- CsNiCoCl6 (space group P312): r²SCAN+U+rVV10 shifted to the HSE06 gap energy at which direct absorption first reaches 1 per micrometre 3.33 eV, calculated excess of the optical onset over the energy gap 0.08 eV, energy at which direct absorption first reaches 10 per micrometre 3.57 eV, optical absorption coefficient for vertical transitions at a wavelength of 589 nm 0.00 per μm, photovoltaic efficiency limit of a 0.5 μm film from direct optical transitions 2.1 %
- K3BSe3 (space group C2/c): r²SCAN+rVV10 shifted to the HSE06 gap energy at which direct absorption first reaches 1 per micrometre 3.78 eV, calculated excess of the optical onset over the energy gap 0.63 eV, energy at which direct absorption first reaches 10 per micrometre 4.10 eV, optical absorption coefficient for vertical transitions at a wavelength of 589 nm 0.00 per μm, photovoltaic efficiency limit of a 0.5 μm film from direct optical transitions 0.6 %